Formula, Case, Functional, Remark, Result
"TiN(111), with a full layer of O in the places of the next N, and H on one O in three", "reaction O-H* + MoO2Br2 → O-MoOBr2(OH)*, 0.93 nm² cell, gas at 10 Pa", transition-state theory on optB88-vdW//r²SCAN+rVV10, "r2SCAN+rVV10 missed its lab check on sticking probabilities; crowded by its periodic images; the adsorbed molecule is an ion; the product can fall back, so it assumes a further step that takes 1 s", "log10 of the net turnover frequency in s⁻¹ at 150 °C, neglecting competing reactions 0.2; log10 of the net turnover frequency in s⁻¹ at 250 °C, neglecting competing reactions -2.2; log10 of the net turnover frequency in s⁻¹ at 350 °C, neglecting competing reactions -4.1; log10 of the net turnover frequency in s⁻¹ at 450 °C, neglecting competing reactions -5.4"
bare Mo(110), "reaction GaMe3 → C3H8Ga* + H* (by C-H scission; GaMe3 = trimethylgallium) at a full inhibitor layer of butanethiol (bound by BuSH → C4H9S* + ½ H2; 5.9 per nm²), less one molecule per cell,, 1.54 nm² cell, gas at 10 Pa", transition-state theory on r²SCAN+rVV10, "not checked against measurements; from a constrained structure, not a true saddle; other bonds change too; the top may be a constrained point on the way into the layer; with estimated vibrations", "log10 k_r (reverse reaction, k_r in s⁻¹) at 250 °C -1.6"